First-principles data

intermetallic Ta3TiV6Cu2 in #160
functional: r2SCAN+SOC
remark: doubtful: it includes the strain energy of another functional's geometry
energy of mixing ΔE_mix (reference states: Ti2V3Cu and Ta2V3Cu, both in space group R-3m): 3.170 meV per atom